the hydrogen–niobium neutral-atom pair in isolation (lowest electronic state found, relative to the separated-atom limit) was studied in scalar-relativistic ωB97M-V (remark: not checked against measurements), where its E_int at R = 0.6 Å equals 63.63 eV, its E_int at R = 0.7 Å equals 37.29 eV, its E_int at R = 0.8 Å equals 22.19 eV, its E_int at R = 0.9 Å equals 13.10 eV, its E_int at R = 1 Å equals 7.376 eV and its E_int at R = 1.1 Å equals 3.644 eV.
Within scalar-relativistic MP2, the hydrogen–tantalum neutral-atom pair in isolation (lowest electronic state found, relative to the separated-atom limit) (remark: not checked against measurements; lacks spin-orbit coupling, which matters here) is found to have an E_int at R = 0.45 Å of 172.7 eV, an E_int at R = 0.5 Å of 127.3 eV, an E_int at R = 0.6 Å of 71.24 eV, an E_int at R = 0.7 Å of 41.21 eV, an E_int at R = 0.8 Å of 24.26 eV and an E_int at R = 0.9 Å of 14.18 eV.
the carbon–hafnium neutral-atom pair in isolation (lowest electronic state found, relative to the separated-atom limit) was studied in scalar-relativistic PBE0 (remark: not checked against measurements), where its E_int at R = 0.2 Å equals 6930.7 eV, its E_int at R = 0.25 Å equals 4206.0 eV, its E_int at R = 0.3 Å equals 2736.0 eV, its E_int at R = 0.35 Å equals 1847.0 eV, its E_int at R = 0.4 Å equals 1276.9 eV and its E_int at R = 0.45 Å equals 904.5 eV.
Within scalar-relativistic CCSD(T), the oxygen–titanium neutral-atom pair in isolation (lowest electronic state found, relative to the separated-atom limit) (remark: not checked against measurements) is found to have an E_int at R = 0.125 Å of 8875.2 eV, an E_int at R = 0.15 Å of 6502.4 eV, an E_int at R = 0.2 Å of 3768.5 eV, an E_int at R = 0.25 Å of 2344.5 eV, an E_int at R = 0.3 Å of 1551.5 eV and an E_int at R = 0.35 Å of 1083.8 eV.
an isolated pair of neutral Li and Fe atoms (lowest electronic state found, relative to the separate atoms) was studied in scalar-relativistic CCSD(T) (remark: not checked against measurements), where its E_int at R = 1.3 Å equals 4.006 eV, its E_int at R = 1.4 Å equals 2.700 eV, its E_int at R = 1.5 Å equals 1.772 eV, its E_int at R = 1.6 Å equals 1.094 eV, its E_int at R = 1.8 Å equals 0.246 eV and its E_int at R = 2 Å equals -0.163 eV.
the selenium–zirconium neutral-atom pair in isolation (lowest electronic state found, relative to the separated-atom limit) was studied in scalar-relativistic MP2 (remark: not checked against measurements), where its E_int at R = 0.9 Å equals 256.6 eV, its E_int at R = 1 Å equals 168.1 eV, its E_int at R = 1.1 Å equals 110.9 eV, its E_int at R = 1.3 Å equals 47.42 eV, its E_int at R = 1.4 Å equals 30.64 eV and its E_int at R = 1.5 Å equals 18.25 eV.
Within scalar-relativistic PBE0, the neon–calcium neutral-atom pair in isolation (lowest electronic state found, relative to the separated-atom limit) (remark: not checked against measurements) is found to have an E_int at R = 0.9 Å of 70.89 eV, an E_int at R = 1 Å of 48.97 eV, an E_int at R = 1.1 Å of 34.03 eV, an E_int at R = 1.2 Å of 23.27 eV, an E_int at R = 1.3 Å of 15.61 eV and an E_int at R = 1.4 Å of 10.33 eV.
Within scalar-relativistic MP2, the cesium–tungsten neutral-atom pair in isolation (lowest electronic state found, relative to the separated-atom limit) (remark: not checked against measurements; lacks spin-orbit coupling, which matters here) is found to have an E_int at R = 2 Å of 5.173 eV, an E_int at R = 2.2 Å of 2.010 eV and an E_int at R = 2.4 Å of 0.645 eV.
Within scalar-relativistic PBE0, the Cl–Cl pair (neutral atoms, isolated) (lowest electronic state found, relative to the separated-atom limit) (remark: not checked against measurements) is found to have an E_int at R = 0.15 Å of 10254.6 eV, an E_int at R = 0.2 Å of 5890.0 eV, an E_int at R = 0.25 Å of 3725.3 eV, an E_int at R = 0.3 Å of 2564.0 eV, an E_int at R = 0.35 Å of 1820.6 eV and an E_int at R = 0.4 Å of 1289.8 eV.
Within scalar-relativistic r2SCAN, the niobium–iodine neutral-atom pair in isolation (lowest electronic state found, relative to the separated-atom limit) (remark: not checked against measurements) is found to have an E_int at R = 0.35 Å of 8441.1 eV, an E_int at R = 0.4 Å of 5795.5 eV, an E_int at R = 0.45 Å of 4163.4 eV, an E_int at R = 0.5 Å of 3098.7 eV, an E_int at R = 0.6 Å of 1788.4 eV and an E_int at R = 0.7 Å of 1041.2 eV.
an isolated pair of neutral He and B atoms (lowest electronic state found, relative to the separate atoms) was studied in scalar-relativistic r2SCAN (remark: not checked against measurements), where its E_int at R = 1.2 Å equals 2.104 eV, its E_int at R = 1.3 Å equals 1.641 eV, its E_int at R = 1.4 Å equals 1.292 eV, its E_int at R = 1.5 Å equals 1.015 eV, its E_int at R = 1.6 Å equals 0.792 eV and its E_int at R = 1.8 Å equals 0.467 eV.
the phosphorus–tellurium neutral-atom pair in isolation (lowest electronic state found, relative to the separated-atom limit) was studied in scalar-relativistic r2SCAN (remark: not checked against measurements), where its E_int at R = 2 Å equals -2.284 eV and its E_int at R = 2.2 Å equals -3.170 eV.
Within scalar-relativistic CCSD(T), an isolated pair of neutral Rb and Te atoms (lowest electronic state found, relative to the separate atoms) (remark: not checked against measurements) is found to have an E_int at R = 1.5 Å of 39.28 eV, an E_int at R = 1.6 Å of 27.52 eV, an E_int at R = 1.8 Å of 13.73 eV, an E_int at R = 2 Å of 6.531 eV, an E_int at R = 2.2 Å of 2.479 eV and an E_int at R = 2.4 Å of 0.234 eV.
Within scalar-relativistic ωB97M-V, the neon–rubidium neutral-atom pair in isolation (lowest electronic state found, relative to the separated-atom limit) (remark: not checked against measurements) is found to have an E_int at R = 1.8 Å of 3.805 eV, an E_int at R = 2 Å of 1.750 eV, an E_int at R = 2.2 Å of 0.799 eV, an E_int at R = 2.4 Å of 0.371 eV, an E_int at R = 2.6 Å of 0.182 eV and an E_int at R = 2.8 Å of 0.099 eV.
the xenon–hafnium neutral-atom pair in isolation (lowest electronic state found, relative to the separated-atom limit) was studied in scalar-relativistic LDA (remark: not checked against measurements), where its E_int at R = 0.9 Å equals 468.3 eV, its E_int at R = 1 Å equals 302.3 eV and its E_int at R = 1.1 Å equals 199.5 eV.
Within scalar-relativistic r2SCAN, an isolated pair of neutral Ba and Os atoms (lowest electronic state found, relative to the separate atoms) (remark: not checked against measurements) is found to have an E_int at R = 0.4 Å of 8875.8 eV, an E_int at R = 0.45 Å of 6171.2 eV, an E_int at R = 0.5 Å of 4445.0 eV, an E_int at R = 0.6 Å of 2457.1 eV, an E_int at R = 0.7 Å of 1411.4 eV and an E_int at R = 0.8 Å of 840.0 eV.